DFT results

Formula  Space group  System  Method  Remark  Formation enthalpy [eV]
magnesium zinc selenide (MgZnSe₂)  Cm, monoclinic  V_Se⁰ (site 5 of 8), 32-site supercell, all Δμ = 0 relative to the elemental phases  r2SCAN+D4  -  4.0
VNi₅In intermetallic  P4/mmm, tetragonal  v_Ni⁰ (12-fold site), 28-site supercell, all Δμ = 0 relative to the elemental phases  DFT-LDA  doubtful: it includes the strain energy of another functional's geometry  2.2
Mg₂Al₂S₂Se₃  -  Al_Mg⁰ in a sheet, 36-site supercell, all Δμ = 0 relative to the elemental phases  MACE-MPA-0+D3(BJ) (machine-learned potential)  -  0.9
Ni₆BSi₂  P31m, trigonal  V_Ni⁰ (12-fold site), 27-site supercell, all Δμ = 0 relative to the elemental phases  GGA-PBEsol  -  1.7